Simulation summary

* BiInSe2 (P-3m1): r²SCAN+rVV10 ΔHf -0.41 eV atom⁻¹
* BiHgAuS3 (Cc): r²SCAN+rVV10 ΔHf -0.19 eV atom⁻¹